At the r²SCAN+D3(BJ)-ATM level, As1 Ga4 P1 Sb2 in P3m1, No. 156 (in the In4PAsSb2 lattice) shows a calculated band-gap energy of 0.0 eV.
At the HSE06 hybrid DFT level, Ag2 Ga2 S3 Te1 in C2, No. 5 (biaxially strained by +0.75% in the (010) plane) shows a calculated band-gap energy of 1.9 eV.
According to HSE06 hybrid DFT, Hf2 N1 Zr1 in Cmmm, No. 65 (uniaxially strained by -1.2% along [010]) has a calculated band-gap energy of 0.0 eV.
According to sX-LDA, Pb4 S1 Se1 Te2 in R3m, No. 160 (under 3 GPa) has a calculated band-gap energy of 0.5 eV.